- C [Fd-3m], Pt on C's site, charge +1, spin 1/2, about C3v symmetry, nucleus: C with 4 C at 1.49 to 1.56 Å, 4.35 Å from the atom with the most spin, mean of 3 alike: HSE06 ¹³C isotropic hyperfine parameter a_iso 8.71 MHz, ¹³C anisotropic hyperfine parameter b (A∥ = a + 2b) 1.75 MHz, Voronoi spin population of the atom 0.017 electrons, s-projected spin magnetization within the atom's PAW sphere 0.001 electrons, atomic p spin population ρp (PAW sphere) 0.006 electrons